{"formula": "amorphous indium gallium zinc oxide with an atomic ratio of In:Ga:Zn = 2:1:3", "case": "O atom (bonded to 3 In and 1 Ga; 2.23 Å from the defect) at interstitial H (charge -1; as a hydroxyl; nearest metals Zn at 2.5 Å, Zn at 2.5 Å, In at 2.7 Å, Ga at 2.7 Å and Zn at 3.2 Å)", "xc": "r²SCAN", "remark": "such values missed their lab check; a learned potential made the glass; it may ionize in a larger cell; metals trap two of the electrons, and in HSE06 such forms are almost never as stable as charge +1; the sign means little, as η is near 1", "electric quadrupole coupling constant C_Q of the O-17 nucleus [MHz]": 2.70, "asymmetry parameter η of the electric field gradient tensor": 0.99}
{"formula": "amorphous indium gallium zinc oxide with an atomic ratio of In:Ga:Zn = 5:1:3", "case": "O atom (bonded to 2 In and 1 Zn; 3.96 Å from the defect) at an O vacancy holding two H (charge 0; as two H on metals; the missing O was bonded to 2 In and 2 Zn; nearest metals In at 2.1 Å, Zn at 2.3 Å, In at 2.4 Å, Zn at 2.6 Å and Zn at 3.7 Å)", "xc": "LAK on r²SCAN geometries", "remark": "such values missed their lab check; a learned potential made the glass", "electric quadrupole coupling constant C_Q of the O-17 nucleus [MHz]": 4.87}
{"formula": "amorphous In-Ga-Zn oxide (In:Ga:Zn = 3:2:1)", "case": "O atom (bonded to 3 In; 3.25 Å from the defect) at an O vacancy holding two H (charge 0; as two H on metals; the missing O was bonded to 3 In and 1 Ga; nearest metals In at 2.1 Å, Ga at 2.2 Å, In at 2.4 Å, In at 2.4 Å and Ga at 3.7 Å)", "xc": "HSE06 on r²SCAN geometries", "remark": "such values missed their lab check; a learned potential made the glass", "electric quadrupole coupling constant C_Q of the O-17 nucleus [MHz]": 4.99}
{"formula": "a-Ga2O3", "case": "O atom (bonded to 3 Ga at 1.85 to 1.95 Å) (the 4th highest in coupling of 4 such), quenched structure 7, no defects", "xc": "LAK on r²SCAN geometries", "remark": "such values missed their lab check; a learned potential made the glass", "electric quadrupole coupling constant C_Q of the O-17 nucleus [MHz]": 4.97}
{"formula": "a-InGaO (In:Ga = 1:5)", "case": "O atom (bonded to 3 Ga at 1.80 to 2.01 Å), quenched structure 5, no defects", "xc": "LAK on r²SCAN geometries", "remark": "such values missed their lab check; a learned potential made the glass", "electric quadrupole coupling constant C_Q of the O-17 nucleus [MHz]": 5.09}
{"formula": "amorphous Ga-Zn oxide (Ga:Zn = 1:2)", "case": "O atom (bonded to 1 Ga and 2 Zn at 1.83 to 2.06 Å), defect-free, quenched sample 5", "xc": "r²SCAN with semicore states", "remark": "such values missed their lab check; a learned potential made the glass", "electric quadrupole coupling constant C_Q of the O-17 nucleus [MHz]": 4.10}
{"formula": "amorphous indium gallium zinc oxide with an atomic ratio of In:Ga:Zn = 3:1:2", "case": "O atom (bonded to 2 In and 1 Ga; to 1 In, 1 Ga and 1 Zn without the defect; 3.27 Å from the defect) at interstitial H (charge -1; as a hydroxyl; nearest metals Ga at 2.3 Å, In at 2.6 Å, In at 2.8 Å, In at 2.8 Å and Ga at 3.0 Å)", "xc": "r²SCAN", "remark": "such values missed their lab check; a learned potential made the glass; it may ionize in a larger cell; metals trap two of the electrons, and in HSE06 such forms are almost never as stable as charge +1", "electric quadrupole coupling constant C_Q of the O-17 nucleus [MHz]": 5.32, "asymmetry parameter η of the electric field gradient tensor": 0.20}
{"formula": "underdense amorphous InGaZnO4 of density 4.75 g/cm³", "case": "O atom (bonded to 2 In and 2 Zn; 2.85 Å from the defect) at an O vacancy holding two H (charge 0; as two H on metals; the missing O was bonded to 2 In, 1 Ga and 1 Zn; nearest metals In at 2.0 Å, Ga at 2.3 Å, Zn at 2.6 Å, In at 2.6 Å and Zn at 3.5 Å)", "xc": "r²SCAN", "remark": "such values missed their lab check; a learned potential made the glass; includes a lasting rearrangement of the glass; the sign means little, as η is near 1", "electric quadrupole coupling constant C_Q of the O-17 nucleus [MHz]": -1.74, "asymmetry parameter η of the electric field gradient tensor": 0.90}
{"formula": "amorphous indium gallium zinc oxide with an atomic ratio of In:Ga:Zn = 2:3:1", "case": "O atom (neighbours Ga at 1.86 Å (which has 4 O), In at 2.13 Å (5 O), In at 2.14 Å (6 O); 3.25 Å from the defect) at an O vacancy (charge +2; the missing O was bonded to 2 In and 1 Ga; nearest metals In at 2.1 Å, In at 2.4 Å, Ga at 2.8 Å, Ga at 3.1 Å and Zn at 3.3 Å)", "xc": "LAK on r²SCAN geometries", "remark": "such values missed their lab check; a learned potential made the glass; includes a lasting rearrangement of the glass", "electric quadrupole coupling constant C_Q of the O-17 nucleus [MHz]": 4.87, "asymmetry parameter η of the electric field gradient tensor": 0.77}
{"formula": "a-InGaO (In:Ga = 1:2)", "case": "O atom (bonded to 1 In and 2 Ga; 3.41 Å from the defect) at an O vacancy (charge 0; the missing O was bonded to 2 In and 1 Ga; nearest metals In at 1.6 Å, Ga at 1.8 Å, In at 2.7 Å, Ga at 3.0 Å and Ga at 3.3 Å)", "xc": "LAK on r²SCAN geometries", "remark": "such values missed their lab check; a learned potential made the glass", "electric quadrupole coupling constant C_Q of the O-17 nucleus [MHz]": 4.32}
{"formula": "a-GaZnO (Ga:Zn = 1:1)", "case": "O atom (bonded to 3 Ga at 1.83 to 1.90 Å), quenched structure 6, no defects", "xc": "LAK on r²SCAN geometries", "remark": "such values missed their lab check; a learned potential made the glass", "electric quadrupole coupling constant C_Q of the O-17 nucleus [MHz]": 5.24}
{"formula": "amorphous indium gallium zinc oxide with an atomic ratio of In:Ga:Zn = 1:4:1", "case": "O atom (bonded to 1 Ga and 2 Zn; to 2 Ga and 2 Zn without the defect; 3.01 Å from the defect) at an O vacancy holding two H (charge 0; as two H on metals; the missing O was bonded to 1 In, 1 Ga and 2 Zn; nearest metals Zn at 1.9 Å, Zn at 2.0 Å, In at 2.2 Å, Ga at 2.3 Å and Ga at 3.6 Å)", "xc": "r²SCAN", "remark": "such values missed their lab check; a learned potential made the glass; includes a lasting rearrangement of the glass", "electric quadrupole coupling constant C_Q of the O-17 nucleus [MHz]": -2.29, "asymmetry parameter η of the electric field gradient tensor": 0.23}
{"formula": "a-InZnO (In:Zn = 5:1)", "case": "O atom (bonded to 3 In and 1 Zn; 3.18 Å from the defect) at interstitial H (charge +1; as a hydroxyl; nearest metals In at 2.6 Å, In at 2.6 Å, In at 2.6 Å, In at 2.8 Å and Zn at 2.8 Å)", "xc": "LAK on r²SCAN geometries", "remark": "such values missed their lab check; a learned potential made the glass; includes a lasting rearrangement of the glass", "electric quadrupole coupling constant C_Q of the O-17 nucleus [MHz]": -2.19}
{"formula": "amorphous In-Ga-Zn oxide (In:Ga:Zn = 1:2:1)", "case": "O atom (bonded to 1 In and 2 Ga at 1.85 to 2.20 Å), defect-free, quenched sample 8", "xc": "LAK on r²SCAN geometries", "remark": "such values missed their lab check; a learned potential made the glass", "electric quadrupole coupling constant C_Q of the O-17 nucleus [MHz]": 5.68}
{"formula": "a-InZnO (In:Zn = 1:2)", "case": "O atom (bonded to 1 In and 3 Zn at 1.99 to 2.30 Å), quenched structure 6, no defects", "xc": "r²SCAN with semicore states", "remark": "such values missed their lab check; a learned potential made the glass", "electric quadrupole coupling constant C_Q of the O-17 nucleus [MHz]": -2.15}
{"formula": "amorphous indium gallium zinc oxide with an atomic ratio of In:Ga:Zn = 10:1:1", "case": "O atom (bonded to 3 In; 3.18 Å from the defect) at an O vacancy holding one H (charge +1; as H on metal; the missing O was bonded to 1 In, 1 Ga and 1 Zn; nearest metals Ga at 1.8 Å, Zn at 2.0 Å, In at 2.2 Å, In at 3.3 Å and In at 3.7 Å)", "xc": "r²SCAN", "remark": "such values missed their lab check; a learned potential made the glass; the structure isn't a minimum in HSE06; the sign means little, as η is near 1", "electric quadrupole coupling constant C_Q of the O-17 nucleus [MHz]": 4.39, "asymmetry parameter η of the electric field gradient tensor": 0.98}
{"formula": "amorphous indium gallium zinc oxide with an atomic ratio of In:Ga:Zn = 1:1:2", "case": "O atom (bonded to 4 Zn; 3.61 Å from the defect) at an O vacancy holding one H (charge +1; as H on metal; the missing O was bonded to 1 In, 1 Ga and 2 Zn; nearest metals Ga at 1.8 Å, Zn at 2.2 Å, In at 2.5 Å, Zn at 2.9 Å and Ga at 3.2 Å)", "xc": "HSE06 on r²SCAN geometries", "remark": "such values missed their lab check; a learned potential made the glass", "electric quadrupole coupling constant C_Q of the O-17 nucleus [MHz]": 3.17}
{"formula": "a-GaZnO (Ga:Zn = 5:1)", "case": "O atom (bonded to 3 Ga at 1.85 to 1.91 Å), quenched structure 4, no defects", "xc": "LAK on r²SCAN geometries", "remark": "such values missed their lab check; a learned potential made the glass", "electric quadrupole coupling constant C_Q of the O-17 nucleus [MHz]": 5.13}
{"formula": "amorphous indium gallium zinc oxide with an atomic ratio of In:Ga:Zn = 3:1:1", "case": "O atom (bonded to 1 In and 3 Zn; 2.77 Å from the defect) at an O vacancy with one H 2.1 Å away (charge -1; as H on metal; the missing O was bonded to 1 In and 3 Zn; the metals nearest to the vacant site are Zn at 1.6 Å, Zn at 1.9 Å, In at 2.0 Å, Zn at 2.7 Å and Zn at 3.3 Å)", "xc": "LAK on r²SCAN geometries", "remark": "such values missed their lab check; a learned potential made the glass; it may ionize in a larger cell; metals trap two of the electrons, and in HSE06 such forms are almost never as stable as charge +1", "electric quadrupole coupling constant C_Q of the O-17 nucleus [MHz]": 2.55}
{"formula": "a-InZnO (In:Zn = 1:5)", "case": "O atom (bonded to 4 Zn at 1.89 to 2.18 Å), quenched structure 4, no defects", "xc": "r²SCAN with semicore states", "remark": "such values missed their lab check; a learned potential made the glass", "electric quadrupole coupling constant C_Q of the O-17 nucleus [MHz]": -2.14}
{"formula": "a-GaZnO (Ga:Zn = 2:1)", "case": "O atom (bonded to 1 Ga and 3 Zn at 1.89 to 2.06 Å), quenched structure 3, no defects", "xc": "LAK on r²SCAN geometries", "remark": "such values missed their lab check; a learned potential made the glass", "electric quadrupole coupling constant C_Q of the O-17 nucleus [MHz]": -1.52}
{"formula": "amorphous In-Zn oxide (In:Zn = 2:1)", "case": "O atom (bonded to 2 In and 2 Zn at 2.00 to 2.25 Å), defect-free, quenched sample 5", "xc": "r²SCAN with semicore states", "remark": "such values missed their lab check; a learned potential made the glass", "electric quadrupole coupling constant C_Q of the O-17 nucleus [MHz]": 1.91}
{"formula": "amorphous indium gallium zinc oxide with an atomic ratio of In:Ga:Zn = 4:1:1", "case": "O atom (bonded to 4 In; 3.89 Å from the defect) at two interstitial H from a split H2 (charge 0; as one H on metal and a hydroxyl; the metals nearest to either H are In at 1.8 Å, In at 2.6 Å, In at 2.6 Å, In at 2.6 Å and In at 2.7 Å)", "xc": "LAK on r²SCAN geometries", "remark": "such values missed their lab check; a learned potential made the glass; the sign means little, as η is near 1", "electric quadrupole coupling constant C_Q of the O-17 nucleus [MHz]": -1.19}
{"formula": "a-InGaO (In:Ga = 2:1)", "case": "O atom (bonded to 1 In and 2 Ga at 1.91 to 2.10 Å), quenched structure 4, no defects", "xc": "LAK on r²SCAN geometries", "remark": "such values missed their lab check; a learned potential made the glass", "electric quadrupole coupling constant C_Q of the O-17 nucleus [MHz]": 4.10}
{"formula": "a-InZnO (In:Zn = 1:1)", "case": "O atom (bonded to 3 In; 3.48 Å from the defect) at interstitial H (charge +1; as a hydroxyl; nearest metals In at 2.6 Å, In at 2.7 Å, In at 2.8 Å, Zn at 3.0 Å and In at 3.1 Å)", "xc": "HSE06 on r²SCAN geometries", "remark": "such values missed their lab check; a learned potential made the glass", "electric quadrupole coupling constant C_Q of the O-17 nucleus [MHz]": 2.57}
{"formula": "amorphous indium gallium zinc oxide with an atomic ratio of In:Ga:Zn = 2:1:2", "case": "O atom (bonded to 2 In and 1 Ga; 3.76 Å from the defect) at an O vacancy (charge 0; the missing O was bonded to 1 In, 1 Ga and 1 Zn; nearest metals Ga at 1.6 Å, In at 1.6 Å, Zn at 2.0 Å, In at 3.3 Å and Zn at 3.4 Å)", "xc": "r²SCAN", "remark": "such values missed their lab check; a learned potential made the glass", "electric quadrupole coupling constant C_Q of the O-17 nucleus [MHz]": 3.94, "asymmetry parameter η of the electric field gradient tensor": 0.71}
{"formula": "a-InZnO (In:Zn = 1:3)", "case": "O atom (bonded to 4 Zn; 3.26 Å from the defect) at an O vacancy holding one H (charge +1; as H on metal; the missing O was bonded to 2 In and 2 Zn; nearest metals Zn at 1.9 Å, Zn at 2.2 Å, In at 2.4 Å, In at 2.4 Å and Zn at 3.1 Å)", "xc": "r²SCAN", "remark": "such values missed their lab check; a learned potential made the glass", "electric quadrupole coupling constant C_Q of the O-17 nucleus [MHz]": -1.59, "asymmetry parameter η of the electric field gradient tensor": 0.19}
{"formula": "a-GaZnO (Ga:Zn = 1:5)", "case": "O atom (of a hydroxyl; neighbours Zn at 1.95 Å (which has 4 O), Zn at 2.03 Å (4 O); H at 0.967 Å; 0.97 Å from the defect) at interstitial H (charge -1; as a hydroxyl; nearest metals Zn at 2.5 Å, Zn at 2.5 Å, Zn at 3.3 Å, Zn at 3.4 Å and Zn at 3.6 Å)", "xc": "LAK on r²SCAN geometries", "remark": "such values missed their lab check; a learned potential made the glass; it may ionize in a larger cell; metals trap two of the electrons, and in HSE06 such forms are almost never as stable as charge +1; the sign means little, as η is near 1", "electric quadrupole coupling constant C_Q of the O-17 nucleus [MHz]": -6.99, "asymmetry parameter η of the electric field gradient tensor": 0.99}
{"formula": "amorphous indium gallium zinc oxide with an atomic ratio of In:Ga:Zn = 1:3:6", "case": "O atom (bonded to 1 Ga and 3 Zn; 3.18 Å from the defect) at interstitial H (charge -1; as a hydroxyl; nearest metals Zn at 2.6 Å, Zn at 2.6 Å, Zn at 2.6 Å, Ga at 2.7 Å and Zn at 2.7 Å)", "xc": "HSE06 on r²SCAN geometries", "remark": "such values missed their lab check; a learned potential made the glass; metals trap two of the electrons, and in HSE06 such forms are almost never as stable as charge +1; includes a lasting rearrangement of the glass; the sign means little, as η is near 1", "electric quadrupole coupling constant C_Q of the O-17 nucleus [MHz]": 3.71}
{"formula": "amorphous indium gallium zinc oxide with an atomic ratio of In:Ga:Zn = 1:3:2", "case": "O atom (bonded to 3 Ga; 2.71 Å from the defect) at an O vacancy with one H 3.9 Å away (charge -1; as H on metal; the missing O was bonded to 2 Ga and 1 Zn; the metals nearest to the vacant site are Zn at 1.2 Å, Ga at 1.8 Å, Ga at 2.2 Å, Zn at 3.1 Å and Zn at 3.6 Å)", "xc": "LAK on r²SCAN geometries", "remark": "such values missed their lab check; a learned potential made the glass; metals trap two of the electrons, and in HSE06 such forms are almost never as stable as charge +1; includes a lasting rearrangement of the glass", "electric quadrupole coupling constant C_Q of the O-17 nucleus [MHz]": 5.28}
{"formula": "a-InGaO (In:Ga = 1:1)", "case": "O atom (bonded to 1 In and 2 Ga at 1.85 to 2.24 Å), quenched structure 6, no defects", "xc": "r²SCAN with semicore states", "remark": "such values missed their lab check; a learned potential made the glass", "electric quadrupole coupling constant C_Q of the O-17 nucleus [MHz]": -4.50}
{"formula": "amorphous indium gallium zinc oxide with an atomic ratio of In:Ga:Zn = 5:1:6", "case": "O atom (bonded to 1 In, 1 Ga and 2 Zn; 3.99 Å from the defect) at interstitial H (charge -1; as a hydroxyl; nearest metals Zn at 2.2 Å, Zn at 2.4 Å, In at 2.5 Å, Zn at 2.7 Å and In at 2.7 Å)", "xc": "HSE06 on r²SCAN geometries", "remark": "such values missed their lab check; a learned potential made the glass; it may ionize in a larger cell; metals trap two of the electrons, and in HSE06 such forms are almost never as stable as charge +1", "electric quadrupole coupling constant C_Q of the O-17 nucleus [MHz]": -1.91}